Computed values

compound; space group; method; result
Sr₂TiRuO₆; Fm3̄m, no. 225; DFT-r2SCAN; "elastic constant C11 356 GPa; elastic constant C12 111 GPa; elastic constant C44 94.8 GPa"
BaAcSbTe; R3m; r2SCAN+rVV10; volume 41.1 A^3/atom
CsNaPbO₃; Cmcm, no. 63; DFT-r2SCAN; "O 2p PDOS per atom integrated over occupied states 5.0; centre of gravity of the occupied O 2p states with respect to the top of the valence band -1.38 eV"
Na₂TlCl₅; Cmcm, no. 63; r2SCAN+rVV10; enthalpy of formation -1.50 eV atom⁻¹